amorphous indium gallium zinc oxide with an atomic ratio of In:Ga:Zn = 1:3:2, O atom (bonded to 2 In, 1 Ga and 1 Zn; to 1 In, 1 Ga and 2 Zn without the defect; 2.23 Å from the defect) at an O vacancy (charge 0; the missing O was bonded to 2 In and 1 Ga; nearest metals Ga at 1.6 Å, In at 1.7 Å, In at 2.2 Å, Zn at 2.7 Å and Ga at 2.7 Å)
functional: HSE06 on r²SCAN geometries
remark: such values missed their lab check; a learned potential made the glass
quadrupole coupling C_Q of ¹⁷O: 3.73 MHz

Pca2₁ HfO<sub>2</sub> with 12.5% Yb on cation sites, compensated by vacancies on 3.12% of O sites, mechanically free, single Hf<sub>28</sub>Yb<sub>4</sub>O<sub>62</sub> SQS, monodomain, long axis as 1, polarization as 3, sign of P taken from the fluorite reference
functional: r²SCAN+rVV10
remark: not checked against measurements
elastic constant C11: 356 GPa
elastic constant C22: 393 GPa
elastic constant C33: 397 GPa
elastic constant C23: 135 GPa
elastic constant C13: 118 GPa
elastic constant C12: 152 GPa

gas-phase dissociative electron attachment e⁻ + SiMe2(NC4H8) → SiMe(NC4H8) + CH3⁻, ligand: pyrrolidino
functional: CCSD(T)//ωB97X-D3(BJ)
remark: not checked against measurements
thermochemical threshold energy at 0 K: 1.93 eV

the aqueous cleavage of the Si-N bond of Si(NH2)2F-N(SiH3)2 (a cluster model of silicon nitride) by H3PO4, 3 further explicit waters, etchant at 1 mol/L, associative path
functional: ωB97M-V/C-PCM//B3LYP-D4
remark: this method missed its lab check; probably overstates the barrier, as another protonated group would leave first; ωB97M-V's Si-N barriers are far below those from measured etch rates
Gibbs energy barrier at 25 °C (largest rise from the reactants or any minimum reached first): 55.7 kJ/mol
log10 of the Eyring rate per bond in s⁻¹ (25 °C, 1 mol/L of etchant): 3.0

biaxially strained H-covered Si(001)-(2×1), ε = +3.0%, reaction SiCl2(g) + H* → SiHCl2* (insertion in a surface bond) at a surface Si atom, 2.51 nm² surface cell
functional: r²SCAN+rVV10
remark: not checked against measurements
activation barrier (from the adsorbed state): 0.61 eV
transition-state energy (relative to the separated reactants): -0.09 eV
reverse barrier: 1.96 eV
overall barrier (largest rise from any state to a later one): 0.61 eV

dissociative (e,2e) reaction of gas-phase RuO<sub>2</sub>H leading to neutral RuO<sub>2</sub> and the H⁺ ion
functional: B2GP-PLYP-D3(BJ)//ωB97X-D3(BJ)
remark: not checked against measurements
thermochemical threshold energy at 0 K: 16.22 eV

aqueous half-reaction [CrO2F2(OH)]⁻ + H2O + 3 H⁺ + 3 e⁻ ⇌ [CrF2(OH)2(H2O)2]⁻
functional: ωB97M-V/C-PCM//B3LYP-D4 with no outer waters
remark: the same calculation in ωB97M-V/SMD missed its lab check
standard reduction potential vs SHE: 1.52 V

amorphous indium gallium zinc oxide with an atomic ratio of In:Ga:Zn = 3:1:1, In atom (bonded to 5 O at 2.12 to 2.17 Å), pristine structure from quench run 1
functional: LAK on r²SCAN geometries
remark: such values missed their lab check, which had only other elements; a learned potential made the glass; the sign means little, as η is near 1
quadrupole coupling C_Q of ¹¹⁵In: -143 MHz

bare W(110), recoil ejection of W from the surface, kick along the outward normal to the W atom, which has 10 W-W bonds to the surface and is outermost, 0.85 nm² cell at 0 K
functional: RPBE on r²SCAN geometries
remark: the same calculation in r2SCAN missed its lab check on differences between elements' cohesive energies; the free atom's calculated spin isn't the real one's
frozen-atom removal energy (to take neutral W far away with every atom frozen): 9.48 eV

bare (100) face of TiN, RuO4 adsorbed on a full inhibitor layer of ethanol (bound by EtOH → C2H5O* + ½ H2; 6.7 per nm²), 1.78 nm² supercell
functional: transition-state theory on rev-vdW-DF2//r²SCAN+rVV10
remark: not checked against measurements; its electronic state is in doubt; the adsorbed precursor is ionized, so this holds only at about one per cell; with estimated vibrations
Arrhenius activation energy of molecular desorption (250 °C): 0.81 eV
log10 of the rate constant of molecular desorption in s⁻¹ (150 °C): 5.7
log10 of the rate constant of molecular desorption in s⁻¹ (250 °C): 7.6
log10 of the rate constant of molecular desorption in s⁻¹ (350 °C): 8.8

the reaction SiCl* → Cl* + Si* on Si-terminated C49-TiSi2(021) (axes a < c < b)
functional: harmonic transition-state theory on r²SCAN+rVV10//rev-vdW-DF2
remark: the same calculation in rev-vdW-DF2 missed its lab check on barriers
log10 of the forward rate constant in s⁻¹ (200 °C): 3.9
log10 of the forward rate constant in s⁻¹ (300 °C): 5.4
log10 of the forward rate constant in s⁻¹ (400 °C): 6.4
log10 of the backward rate constant in s⁻¹ (300 °C, per site at unit coverages): 3.6

alpha-quartz silicon dioxide, Ir substituting for Si (IrSi), total magnetic moment 2 μB for q = -3 and 1 μB for q = -4
functional: HISS
remark: the spin is unsure; an unsure charge correction; this method missed its lab check
transition level above valence band (-3/-4): 8.29 eV
transition level below conduction band (-3/-4): 0.69 eV